{"formula": "Zn2SiS4", "sg": "Pnma", "case": "(001) surface", "xc": "r2SCAN+rVV10", "valence band maximum below the vacuum level [eV]": 6.06}
{"formula": "strontium nitride fluoride (Sr2NF)", "sg": "R-3m", "case": "(10-14)-oriented surface", "xc": "DFT-r2SCAN", "valence band maximum below the vacuum level [eV]": 2.58}
{"formula": "Cu2S", "sg": "Cmcm", "case": "(021) surface", "xc": "DFT-r2SCAN", "valence band maximum below the vacuum level [eV]": 4.79}
{"formula": "I3OPa(20-1) slab", "sg": "C2/m", "xc": "r2SCAN+rVV10", "valence band maximum below the vacuum level [eV]": 6.35}
{"formula": "Lu6WO12", "sg": "R-3", "case": "(0001) surface", "xc": "DFT-r2SCAN", "valence band maximum below the vacuum level [eV]": 6.11}
{"formula": "delafossite copper tantalum nitride(01-12) slab", "sg": "R-3m", "xc": "DFT-r2SCAN", "valence band maximum below the vacuum level [eV]": 5.00}
{"formula": "ammonium copper trifluoride (NH4CuF3)", "sg": "I4/mcm", "case": "(100)-oriented surface", "xc": "DFT-r2SCAN", "valence band maximum below the vacuum level [eV]": 6.77}
{"formula": "BiO3Sb(100) slab", "sg": "P2_1/c", "xc": "DFT-r2SCAN", "valence band maximum below the vacuum level [eV]": 5.66}